Crystal & Theory & Remark & Result & experiment \\
\hline
YH2(110) (Fm-3m)/TiO2(110) (P4_2/mnm) & r2SCAN+rVV10 with HSE06 band edges & this method failed a lab check: a barrier's change between two metals on one substrate & electron barrier 0.358 eV; hole barrier 3.02 eV & - \\
Au(001)/M′-fergusonite-structured YTaO4(−111) & r2SCAN+rVV10 with HSE06 band edges & - & electron barrier 2.26 eV & - \\
monolayer arsenene on NiTe2 & r2SCAN+rVV10 with HSE06 band edges & this method failed a lab check: a barrier's change between two contacts, against spectra & electron barrier 0.882 eV; hole barrier 1.22 eV & - \\
Pm-3m ScPt(110) on Fm-3m SrS(100) & r2SCAN+rVV10 with HSE06 band edges & this method failed a lab check: a barrier's change between two metals on one substrate & electron barrier 0.533 eV; hole barrier 2.88 eV & - \\
TaSb2(001) (C2/m)/Lu2WO6(001) (P2/c) & r2SCAN+rVV10 with HSE06 band edges & this method failed a lab check: a barrier's change between two metals on one substrate & electron barrier 0.506 eV; hole barrier 4.24 eV & - \\
NdSb(100) (Fm-3m)/Ag2BaSnSe4(001) (I222) & r2SCAN+rVV10 with HSE06 band edges & this method failed a lab check: a barrier's change between two metals on one substrate; 4f levels left out & electron barrier 0.964 eV; hole barrier -0.0915 eV & - \\
Au(001)/wurtzite-structured ZnO(10−10) & r2SCAN+rVV10 with HSE06 band edges & - & electron barrier 0.680 eV & Au on ZnO: Schottky barrier for electrons 0.67 eV ((000-1) face, n-type, oxygen/helium plasma-cleaned, cooled in vacuum, ideality factor 1.866) \\
Al3Sc(111)/Al2O3(11−20) (corundum type) & r2SCAN+rVV10 with HSE06 band edges & - & electron barrier 2.87 eV & - \\
TaN(10-10) (P-62m)/Ba2CaWO6(101) (I4/m) & r2SCAN+rVV10 with HSE06 band edges & this method failed a lab check: a barrier's change between two metals on one substrate & electron barrier 0.306 eV; hole barrier 3.94 eV & - \\
Ti2O3(0001) (R-3c)/ZnTe(110) (F-43m), lattice match 3 & r2SCAN+rVV10 with HSE06 band edges & this method failed a lab check: a barrier's change between two metals on one substrate & electron barrier 1.31 eV; hole barrier 0.722 eV & - \\
Al(100) (Fm-3m)/SiS2(010) (Ibam) & r2SCAN+rVV10 with HSE06 band edges & this method failed a lab check: a barrier's change between two metals on one substrate & electron barrier 1.10 eV; hole barrier 2.78 eV & - \\
Re(0001) (P6_3/mmc)/Sr3SiO(100) (Pnma) & r2SCAN+rVV10 with HSE06 band edges & this method failed a lab check: a barrier's change between two metals on one substrate & electron barrier 0.643 eV; hole barrier 0.0402 eV & - \\
Zr3Te(100) (I-4)/AlAs(100) (F-43m), lattice match 2 & r2SCAN+rVV10 with HSE06 band edges & this method failed a lab check: a barrier's change between two metals on one substrate & electron barrier 1.22 eV; hole barrier 0.764 eV & - \\
NiSi(001) (Pnma)/Na3OCl(100) (Pm-3m) & r2SCAN+rVV10 with HSE06 band edges & this method failed a lab check: a barrier's change between two metals on one substrate & electron barrier 0.532 eV; hole barrier 3.13 eV & - \\
NbN(100) (Fm-3m)/CdP2(010) (Pna2_1) & r2SCAN+rVV10 with HSE06 band edges & this method failed a lab check: a barrier's change between two metals on one substrate & electron barrier 1.33 eV; hole barrier 0.790 eV & - \\
P63/mmc AuSn(0001) on Fm-3m SrO(100) & r2SCAN+rVV10 with HSE06 band edges & this method failed a lab check: a barrier's change between two metals on one substrate & electron barrier 2.50 eV; hole barrier 2.27 eV & - \\